| formula | space group | case | theory | remark | result |
|---|---|---|---|---|---|
| tetragonal HfO4V | I-4m2 | - | CHGNet 0.3.0 (machine-learned potential) | - | minimum optical phonon frequency ω_min at the Γ point (imaginary modes negative) -163.8 cm⁻¹ |
| CsSbF6 | R-3 | - | PBE | - | minimum optical phonon frequency ω_min at the Γ point (imaginary modes negative) 55.29 cm⁻¹ |
| monoclinic As2Ta | C2/m | +1.6% biaxial strain in the (010) plane, other dimensions held | PET-OMAD-S+D3(BJ) (machine-learned potential) | - | minimum optical phonon frequency ω_min at the Γ point (imaginary modes negative) 118.8 cm⁻¹ |
| Hg2GaAlO4 | P-3m1 | - | MACE-MPA-0 (machine-learned potential) | - | minimum optical phonon frequency ω_min at the Γ point (imaginary modes negative) -93.43 cm⁻¹ |
| CaF2-type CoSi2 | - | +1% uniaxial strain along [111], other dimensions held | GFN1-xTB (tight binding) | - | minimum optical phonon frequency ω_min at the Γ point (imaginary modes negative) 295.3 cm⁻¹ |
| hexagonal MoN2Zr | P-6m2 | - | PET-OMAD-S (machine-learned potential) | - | minimum optical phonon frequency ω_min at the Γ point (imaginary modes negative) 151.0 cm⁻¹ |
| rhombohedral SScSeTl | R3m | - | PBEsol | - | minimum optical phonon frequency ω_min at the Γ point (imaginary modes negative) 51.12 cm⁻¹ |
| ZrSSe | - | sheet | MACE-MPA-0 (machine-learned potential) | - | minimum optical phonon frequency ω_min at the Γ point (imaginary modes negative) 118.4 cm⁻¹ |
| L12 Ir3Zr | - | - | PBE | - | minimum optical phonon frequency ω_min at the Γ point (imaginary modes negative) 134.2 cm⁻¹ |
| WMoS2Se2 | P3m1 | -3% biaxial strain in the (0001) plane | PBE+D3(BJ) | - | minimum optical phonon frequency ω_min at the Γ point (imaginary modes negative) 32.80 cm⁻¹; mean electronic dielectric constant ε∞ 13.13; static refractive index n(0) averaged over directions 3.623 |
| tetragonal AlCuNiRh | P4mm | - | MACE-MPA-0 (machine-learned potential) | doubtful: it relaxed to a cell whose proportions differ from the given one's by over 8% | minimum optical phonon frequency ω_min at the Γ point (imaginary modes negative) 158.2 cm⁻¹ |
| cubic F6NaP | Fm-3m | - | PBEsol | doubtful | minimum optical phonon frequency ω_min at the Γ point (imaginary modes negative) -45.56 cm⁻¹ |
| cubic BSc3Sn | Pm-3m | -1% uniaxial strain along [111] | PBEsol | - | minimum optical phonon frequency ω_min at the Γ point (imaginary modes negative) 127.0 cm⁻¹ |
| cubic Cu3O12Si4 | Im-3 | - | SevenNet-l3i5 (machine-learned potential) | - | minimum optical phonon frequency ω_min at the Γ point (imaginary modes negative) 196.1 cm⁻¹ |
| beta-GaSe | P63/mmc | at 1.5 GPa | PET-OMAD-S+D3(BJ) (machine-learned potential) | - | minimum optical phonon frequency ω_min at the Γ point (imaginary modes negative) 27.76 cm⁻¹ |
| tetragonal C5GeSi4 | I-4 | - | PBEsol | - | minimum optical phonon frequency ω_min at the Γ point (imaginary modes negative) 276.4 cm⁻¹; mean electronic dielectric constant ε∞ 7.290; static refractive index n(0) averaged over directions 2.700 |
| orthorhombic N5Nb2Ti2Zr | Imm2 | - | PET-OMat-S (machine-learned potential) | - | minimum optical phonon frequency ω_min at the Γ point (imaginary modes negative) -93.77 cm⁻¹ |
| ScBa2BiO6 | P4/mmm | - | SevenNet-0 (machine-learned potential) | - | minimum optical phonon frequency ω_min at the Γ point (imaginary modes negative) 69.79 cm⁻¹ |
| KAgTe | P4/nmm | +1% uniaxial strain along [100] | PBEsol | - | minimum optical phonon frequency ω_min at the Γ point (imaginary modes negative) 11.56 cm⁻¹ |
| rhombohedral Al4As2PSb | R3m | -0.5% uniaxial strain along [0001] | GFN1-xTB (tight binding) | - | minimum optical phonon frequency ω_min at the Γ point (imaginary modes negative) -26.03 cm⁻¹ |
| hexagonal SSeW | P-6m2 | - | PET-MAD-S 1.6+D3(BJ) (machine-learned potential) | - | minimum optical phonon frequency ω_min at the Γ point (imaginary modes negative) 10.50 cm⁻¹ |
| Mg2CdSn2S5 | I4/mmm | - | PBE | - | minimum optical phonon frequency ω_min at the Γ point (imaginary modes negative) 41.87 cm⁻¹ |
| monoclinic O10Ta3V | Pm | - | SevenNet-l3i5 (machine-learned potential) | - | minimum optical phonon frequency ω_min at the Γ point (imaginary modes negative) -214.3 cm⁻¹ |
| tetragonal Ba2O6SnZr | P4/mmm | - | rigid-ion Morse (force field) | - | minimum optical phonon frequency ω_min at the Γ point (imaginary modes negative) 97.14 cm⁻¹ |
| MoTe4W | - | atomically thin sheet | PBE | - | minimum optical phonon frequency ω_min at the Γ point (imaginary modes negative) 71.72 cm⁻¹ |
| half-Heusler CuMgSb | - | +1.5% biaxial strain in the (001) plane, other dimensions held | PET-MAD-S 1.6 (machine-learned potential) | - | minimum optical phonon frequency ω_min at the Γ point (imaginary modes negative) 152.7 cm⁻¹ |
| half-Heusler GeHfPt | F-43m | - | PET-MAD-S 1.6 (machine-learned potential) | - | minimum optical phonon frequency ω_min at the Γ point (imaginary modes negative) 166.6 cm⁻¹ |
| cubic Ga3Y | Pm-3m | on the lattice of ScGa3 | r2SCAN | doubtful | minimum optical phonon frequency ω_min at the Γ point (imaginary modes negative) 97.44 cm⁻¹ |
| wurtzite ClCu | - | +1.6% uniaxial strain along [1-100] | PBE | - | minimum optical phonon frequency ω_min at the Γ point (imaginary modes negative) 34.90 cm⁻¹ |
| orthorhombic N8Ta5V3 | Fmm2 | - | MACE-MPA-0 (machine-learned potential) | - | minimum optical phonon frequency ω_min at the Γ point (imaginary modes negative) 103.6 cm⁻¹ |
| orthorhombic AuPdSn8 | C222 | - | PET-MAD-S 1.6 (machine-learned potential) | - | minimum optical phonon frequency ω_min at the Γ point (imaginary modes negative) 42.58 cm⁻¹ |
| delafossite CuInO2 | R-3m | -3% biaxial strain in the (0001) plane, other dimensions held | PET-OMat-S (machine-learned potential) | - | minimum optical phonon frequency ω_min at the Γ point (imaginary modes negative) 118.7 cm⁻¹ |